compound  symmetry  system  functional  IP [eV]
CsCN7  P212121  (111) surface, terminated by N (out of CsN2) over N (out of CN2), N, a half-occupied layer of N, N, a half-occupied layer of N and N, from the bulk band edges  r2SCAN  6.28